Compound; Symmetry; System; Theory; Remark; Result; measured
N-doped amorphous In-Zn-O (one N_O, In:Zn = 1:1); -; at an O site originally bonded to In at 2.08 Å, In at 2.09 Å, In at 2.26 Å, In at 2.33 Å; HSE06 hybrid DFT; "a learned potential made the glass; not checked against measurements, and a related check on crystals missed; one site in one model; includes a lasting rearrangement of the glass"; transition level ε(+/-) measured from the VBM 1.28 eV; -
diamond cubic Si; Fd-3m; interstitial Ru; r2SCAN with HSE06 band edges; "a lower state may be missing; less sure for a partly filled d or f shell; a charge may not be stable"; "transition level ε(0/-) measured from the VBM 1.03 eV; transition level ε(0/-) measured down from the CBM 0.11 eV"; Si (Fd-3m): defect level below the conduction band 0.22 eV (for Ru, acceptor, interstitial)
sinoite (Si2ON2); -; substitutional boron impurity at the nitrogen site (B(N)); G0W0@r2SCAN + r2SCAN relaxation energies; "a charge may not be stable; the host's gap may be too narrow; not converged with the cell's size; not checked against measurements"; "transition level ε(2+/+) measured from the VBM 1.24 eV; transition level ε(+/0) measured from the VBM 0.60 eV"; -
monoclinic HfO2; P21/c; Ru on Hf's site; r2SCAN with HSE06 band edges; "not converged with the cell's size; less sure for a partly filled d or f shell; a charge may not be stable; the carriers may be the host's own; the host's gap may be too narrow"; "transition level ε(3+/2+) measured from the VBM 0.19 eV; transition level ε(3+/2+) measured down from the CBM 5.50 eV"; -
3C-SiC; F-43m; Sn on C's site; HSE06 hybrid DFT; -; "transition level ε(2+/+) measured from the VBM 0.49 eV; transition level ε(2+/+) measured down from the CBM 1.74 eV; transition level ε(+/0) measured from the VBM 0.93 eV; transition level ε(+/0) measured down from the CBM 1.30 eV"; -
GeSi3; P-4m2; substitutional nickel impurity at the germanium site (Ni(Ge)), an ordered alloy; G0W0@r2SCAN + r2SCAN relaxation energies; "less sure for a partly filled d or f shell; not converged with the cell's size; not checked against measurements"; transition level ε(0/-) measured from the VBM 0.74 eV; -
ferroelectric LiNbO3; R3c; interstitial Cr; DD-RSH-CAM; "a lower state may be missing; less sure for a partly filled d or f shell; the guest may have taken a host atom's site; this method missed its lab check"; "transition level ε(3+/2+) measured from the VBM 5.23 eV; transition level ε(3+/2+) measured down from the CBM 1.06 eV"; -
excess Cu atom in non-crystalline ZnSnO3; -; mean over cells' lowest sites; HSE06 on r2SCAN geometries; "not checked against measurements; a learned potential made the glass"; transition level ε(2+/+) measured from the VBM 2.02 eV; -
β-Si3N4; P63/m; substitutional platinum impurity at the silicon site (Pt(Si)), net spin 0 μB at charge -2 and 1 μB at charge -3; HSE06 hybrid DFT; the spin is unsure; "transition level ε(2-/3-) measured from the VBM 3.67 eV; transition level ε(2-/3-) measured down from the CBM 2.10 eV"; -
Zr on W's site beside O on Se's site in free-standing monolayer 2H-WSe2; -; -; r2SCAN+rVV10; "depends on the cell's size; such values missed their lab check"; "transition level ε(+/0) measured from the VBM -0.22 eV; transition level ε(+/0) measured down from the CBM 1.92 eV; CTL (+1/0) w.r.t. vacuum -5.56 eV"; -
extra calcium atom in a bond-switched, ordinary-density glassy SiO2 model; -; mean over cells' lowest sites; HSE06 on r2SCAN geometries; "not checked against measurements; the glass is a bond-switching model"; transition level ε(2+/0) measured from the VBM 4.70 eV; -
MgO; -; substitutional zirconium impurity at the magnesium site (Zr(Mg)), in its lowest form at each charge; r2SCAN meta-GGA; not checked against measurements; "transition level ε(+/0) measured from the VBM 5.08 eV; rate of change with pressure of ET − EV for the (+1/0) level 6 meV/GPa; d(EC − ET)/dp, +1/0 level 55 meV/GPa"; -
Pb2ZrTiO6; R3m; substitutional gallium impurity at the lead site (Ga(Pb)), on the 3a site with 9 O neighbours at a mean 2.77 Å; r2SCAN with HSE06 band edges; "the host's gap is unsure; this method missed its lab check"; "transition level ε(+/-) measured from the VBM 2.29 eV; transition level ε(+/-) measured down from the CBM 1.59 eV"; -
θ-Al2O3; C2/m; Hf on Al's site, in its lowest form at each charge; DD-r2SCAN; not checked against measurements; "transition level ε(+/0) measured from the VBM 6.88 eV; rate of change with pressure of ET − EV for the (+1/0) level 5 meV/GPa; d(EC − ET)/dp, +1/0 level 40 meV/GPa"; -
H-adatom-decorated Zr_W in isolated 1L 2H-WS2; -; -; HSE06 hybrid DFT; "depends on the cell's size; the same atoms are lower as another defect; such values missed their lab check"; "transition level ε(+/0) measured from the VBM -0.14 eV; transition level ε(+/0) measured down from the CBM 2.50 eV; CTL (+1/0) w.r.t. vacuum -6.25 eV"; -
ZrO2; Pca21; substitutional silver impurity at the zirconium site (Ag(Zr)); DD-RSH-CAM; "less sure for a partly filled d or f shell; a charge may not be stable"; "transition level ε(0/-) measured from the VBM 1.77 eV; transition level ε(0/-) measured down from the CBM 4.70 eV; transition level ε(-/2-) measured from the VBM 2.01 eV; transition level ε(-/2-) measured down from the CBM 4.46 eV"; -